DFT results

## Ga<sub>6</sub>AlAs<sub>6</sub>Sb (space group No. 160), neutral Ga self-interstitial, 42 atoms/cell
DFT-PBEsol results
maximum host-atom displacement Δr<sub>max</sub>: 0.155 Å

## HfPt2 (space group I4/mmm), (001) surface, 13.0 Å film
PET-OMAD-S (machine-learned potential) results
surface energy: 1.82 J/m^2

## CuInSn2 (space group P4/mmm)
DFT-HSE06 results
density of states N(E) averaged over approximately E<sub>F</sub> ± 0.4 eV: 0.345 states/eV per atom

## Ga<sub>11</sub>GeSe<sub>6</sub>S<sub>6</sub> (space group No. 143), intermediate pair configuration
MACE-MPA-0+D3(BJ) (machine-learned potential) results
remark: doubtful
E(pair) − E(isolated defects): 0.107 eV

## intermetallic HfRhPdSn (space group No. 216), neutral missing Sn atom, 32 atoms/cell
rMS-RPBEl results
density of states N(E) averaged over approximately E<sub>F</sub> ± 0.4 eV: 0.556 states/eV per atom

## AsSb<sub>5</sub> (space group No. 8)
r2SCAN+D3(BJ) results
crystal density: 5.987 g/cm^3
mean NN distance: 2.772 Å
unit-cell edge length a: 12.10 Å
cell length b: 4.108 Å
lattice parameter c: 8.741 Å
angle between the a and c axes of the conventional cell: 119.2 degrees

## intermetallic Ag<sub>2</sub>Zn<sub>5</sub>Al (space group No. 139), In incorporated on the Zn sublattice (next to 4 Ag, 2 Al and 6 Zn), 1/20 substitution
DFT-r2SCAN results
density of states N(E) averaged over approximately E<sub>F</sub> ± 0.4 eV: 0.285 states/eV per atom

## Al3As2Sb (space group Pm), Be substituting for Al (site 4 of 6), 1 in 12
DFT-HSE06 results
theoretical largest gap near E<sub>F</sub>: 1.210 eV
theoretical energy gap between occupied and unoccupied states: 0.000 eV

## zinc sulphide (space group No. 156), Bi incorporated on the S sublattice (site 7 of 8), 1/24 substitution
PBEsol+D3(BJ) results
remark: doubtful: the moment doesn't fit the electron count, so bands are partly filled on this k-mesh
total spin moment m<sub>s</sub> of the cell: 0.750 μ_B
maximum local spin moment: 0.343 μ_B

## intermetallic Sr<sub>2</sub>Ni<sub>3</sub>, (110)-cut slab, thickness of about 9 Å, with substitution of the outermost Sr by Ca
vdW-DF2 results
density of states N(E) averaged over approximately E<sub>F</sub> ± 0.2 eV: 0.891 states/eV per atom

## intermetallic Co<sub>4</sub>Pt<sub>5</sub>Ni<sub>4</sub> (space group No. 87)
EAM (force field) results
remark: without LO-TO splitting
highest phonon wavenumber at q = 0 (without LO–TO splitting): 258 cm-1

## LaTa2Fe3 (space group P4/mmm)
DFT-PBEsol results
C<sub>33</sub>: 304.0 GPa
C<sub>44</sub>: 31.69 GPa
Poisson's ratio ν<sub>H</sub> in the Hill approximation: 0.336
longitudinal sound speed in the polycrystalline material: 4.581 km s⁻¹
v<sub>t</sub> (polycrystal): 2.279 km s⁻¹
θ<sub>D</sub> from the mean sound velocity: 304.7 K

## ordered Sn<sub>0.5</sub>Ge<sub>0.25</sub>Si<sub>0.25</sub> (space group No. 40), neutral Ge self-interstitial, relative to the pure elements, supercell of 32 atoms
MACE-MPA-0 (machine-learned potential) results
ΔE<sub>f</sub>: 1.46 eV

## lithium manganate(V) (space group No. 31)
DFT-PBEsol results
shear modulus (VRH average): 31.72 GPa
E<sub>VRH</sub>: 82.19 GPa
maximum local spin moment: 1.480 μ_B
Poisson's ratio ν<sub>H</sub> in the Hill approximation: 0.296

## BaHSI (space group No. 186)
DFT-HSE06 results
theoretical largest gap near E<sub>F</sub>: 4.937 eV
theoretical energy gap between occupied and unoccupied states: 4.937 eV

## Ti<sub>4</sub>Sn<sub>2</sub>CP (space group No. 164)
TM results
density of states N(E) averaged over approximately E<sub>F</sub> ± 0.4 eV: 0.593 states/eV per atom